formula, space group, method, result
Ba2As2Te5, P21, r²SCAN+rVV10, mean Bader charge (Ba) 1.42 e; mean Bader charge (As) 0.07 e; mean Bader charge (Te) -0.60 e
orthorhombic MnAsO4, "Pnma, No. 62", r²SCAN+U, mean Bader charge (Mn) 1.92 e; mean Bader charge (As) 2.84 e; mean Bader charge (O) -1.19 e
cubic GaRh2Sc, "Fm-3m, No. 225", r²SCAN, mean Bader charge (Sc) 1.57 e; mean Bader charge (Rh) -0.95 e; mean Bader charge (Ga) 0.33 e
monoclinic Ga2Pt2Ni3, "C2/m, No. 12", r²SCAN, mean Bader charge (Ni) 0.11 e; mean Bader charge (Pt) -0.88 e; mean Bader charge (Ga) 0.71 e
trigonal PuLi2Cs3Br9, "P-3m1, No. 164", r²SCAN+U, mean Bader charge (Cs) 0.87 e; mean Bader charge (Li) 0.91 e; mean Bader charge (Pu) 2.09 e; mean Bader charge (Br) -0.72 e
monoclinic Bi5InCd2, "Cm, No. 8", r²SCAN+rVV10, mean Bader charge (Cd) 0.13 e; mean Bader charge (In) 0.20 e; mean Bader charge (Bi) -0.09 e
hexagonal Pt7Mg12Ba2, "P-6, No. 174", r²SCAN, mean Bader charge (Ba) 1.21 e; mean Bader charge (Mg) 1.52 e; mean Bader charge (Pt) -2.95 e
triclinic ZnBa2B6O12, "P-1, No. 2", r²SCAN, mean Bader charge (Ba) 1.69 e; mean Bader charge (Zn) 1.37 e; mean Bader charge (B) 2.41 e; mean Bader charge (O) -1.60 e
V12IrGe3, Pmmm, r²SCAN, mean Bader charge (V) 0.55 e; mean Bader charge (Ir) -2.40 e; mean Bader charge (Ge) -1.40 e
cubic MoTlCs2Br6, "Fm-3m, No. 225", r²SCAN+U+rVV10, mean Bader charge (Cs) 0.88 e; mean Bader charge (Tl) 0.70 e; mean Bader charge (Mo) 1.53 e; mean Bader charge (Br) -0.67 e
RbTlWBr6, P-31c, r²SCAN+U+rVV10, mean Bader charge (Rb) 0.86 e; mean Bader charge (Tl) 0.72 e; mean Bader charge (W) 1.86 e; mean Bader charge (Br) -0.57 e
trigonal Sr2BaCs3Cl9, "P-3m1, No. 164", r²SCAN+rVV10, mean Bader charge (Cs) 0.90 e; mean Bader charge (Ba) 1.60 e; mean Bader charge (Sr) 1.61 e; mean Bader charge (Cl) -0.83 e